{"compound": "Al4S4SeTe", "space_group": "Cm", "system": "-3% equibiaxial strain in (100)", "method": "HSEsol", "calculated Eg^dir [eV]": 1.720}
{"compound": "Cu2GeHgS2Te2", "space_group": "C2", "method": "DFT-r2SCAN", "remark": "doubtful: the gap is so narrow that the bands may be crossed or inverted", "calculated Eg^dir [eV]": 0.060}
{"compound": "AlP", "space_group": "P42/mnm", "system": "+3% equibiaxial strain in (100)", "method": "evGW@r2SCAN", "calculated Eg^dir [eV]": 2.515, "measured": "unstrained AlP (phase not stated): smallest direct gap = 3.62 eV (77 K)"}
{"compound": "AlLiPdTi", "space_group": "F-43m", "system": "keeping the LiZrPdAl lattice", "method": "mTASK", "calculated Eg^dir [eV]": 1.309}